Calculated properties

Calculations on the reaction [C2H3O2]* + Hf(MeCp)2Me2 → Me* + [C2H3O2]Hf(MeCp)2Me (Hf(MeCp)2Me2 = dimethylbis(methylcyclopentadienyl)hafnium) at a full inhibitor layer of acetic acid (bound by AcOH + OH* → C2H3O2* + H2O; 3.4 per nm²), less one molecule per cell, on amorphous SiO2 with 4.1 OH per nm² (1.45 nm² cell, gas at 10 Pa) with transition-state theory on rev-vdW-DF2//r²SCAN+rVV10 (remark: not checked against measurements; from a constrained structure, not a true saddle; one patch of a glass that a learned potential made; the slab has a lower form; with estimated vibrations) yield a log10 of the net turnover frequency in s⁻¹ at 150 °C, neglecting competing reactions of -10.6, a log10 of the net turnover frequency in s⁻¹ at 250 °C, neglecting competing reactions of -9.2 and a log10 of the net turnover frequency in s⁻¹ at 350 °C, neglecting competing reactions of -8.3.
With transition-state theory on rev-vdW-DF2//r²SCAN+rVV10, we obtain for the reaction Mo(MeCp)(CO)2(NO) → Mo(MeCp)(CO)(NO)* + CO (Mo(MeCp)(CO)2(NO) = dicarbonyl(methylcyclopentadienyl)(nitrosyl)molybdenum) on a-Al2O3 slab with 7.2 surface OH per nm² (1.11 nm² slab cell, gas phase at 10 Pa) (remark: this method missed its lab check on sticking probabilities; one patch of a glass that a learned potential made; the slab has a lower form) a log10 of the net turnover frequency in s⁻¹ at 150 °C, neglecting competing reactions of -7.6, a log10 of the net turnover frequency in s⁻¹ at 250 °C, neglecting competing reactions of -6.6, a log10 of the net turnover frequency in s⁻¹ at 350 °C, neglecting competing reactions of -6.0 and a log10 of the net turnover frequency in s⁻¹ at 450 °C, neglecting competing reactions of -5.5.
With transition-state theory on r²SCAN+rVV10, we obtain for the reaction Mo(CO)6 → Mo(CO)5* + CO at a full inhibitor layer of butanoic acid (bound by nPrCOOH + NH2* → C4H7O2* + NH3; 4.3 per nm²) on amorphous Si3N4 film surface with NH2 and NH site densities of 4.3 and 4.3 nm⁻², respectively (1.16 nm² slab cell, gas phase at 10 Pa) (remark: not checked against measurements; its edge-sharing tetrahedra may be unusually reactive; one patch of a glass that a learned potential made; the slab has a lower form; with estimated vibrations) a log10 of the net turnover frequency in s⁻¹ at 150 °C, neglecting competing reactions of -23.8, a log10 of the net turnover frequency in s⁻¹ at 250 °C, neglecting competing reactions of -19.3 and a log10 of the net turnover frequency in s⁻¹ at 350 °C, neglecting competing reactions of -16.2.